Computed values

Crystal, Symmetry, System, Functional, Remark, Result
ScLaB2O6, R-3, -, r2SCAN, -, lattice constant a 4.983 Å; lattice constant c 16.52 Å; ρ 4.227 g cm⁻³; average nearest-neighbor distance 1.561 Å; shortest Sc nearest-neighbour distance 2.113 Å; longest Sc bond length in the first coordination shell 2.113 Å
FeMnTa, Amm2, -1% uniaxial deformation along [100], PBEsol, -, average volume per atom 12 Å3/atom
Mg3P2, P-3m1, -, r2SCAN, without LO-TO splitting, highest-frequency Γ mode without LO–TO splitting 346 cm^-1
RuNiSi2, P4/mmm, -, SevenNet-l3i5 (machine-learned potential), without LO-TO splitting, highest-frequency Γ mode without LO–TO splitting 325 cm^-1
VZr2HfN4, P4mm, +1% equibiaxial strain in (001), PBE, -, strain along the (001) plane normal -0.401 %
ordered CdS0.5Se0.5, P-4m2, -, HSE06, -, calculated band gap 1.8 eV
VTiCN, P4/mmm, +1% uniaxial strain along [001], PBE, -, electronic density of states near the Fermi level (within about 0.2 eV) 0.540 states/eV per atom; mean Fermi velocity ⟨v_F⟩ 4.859 10⁵ m/s
CdPt3, Pm-3m, -, PBE, -, electronic density of states near the Fermi level (within about 0.2 eV) 0.963 states/eV per atom; mean Fermi velocity ⟨v_F⟩ 4.141 10⁵ m/s; Voigt–Reuss–Hill shear modulus 53.01 GPa; E_VRH 145.6 GPa; C11 235.9 GPa; C12 168.5 GPa